Computed values

When the (001) surface of Rb2TcBr2I4 [C2/m] (12.6 Å film) is calculated with r²SCAN (remark: doubtful: a label or description may not fit the structure that was computed), the surface energy σ is 0.1 J m-2.

When the (010) surface of platinum nickel silicide PtNi3Si4 [P2_1/m] (t_film = 8.5 Å) is calculated with r²SCAN, the surface energy σ is 1.8 J m-2.

When the (010) surface of zirconium molybdenum silicide Zr2Mo3Si4 [P2_1/c] (t_film = 10.1 Å) is calculated with r2SCAN+SOC (remark: doubtful: it includes the strain energy of another functional's geometry), the surface energy σ is 2.4 J m-2.

When the (001) surface of FLaO3Se [P2_1/m] (t_film = 20.1 Å) is calculated with SevenNet-l3i5+D3(BJ) (machine-learned potential), the surface energy σ is 0.6 J m-2.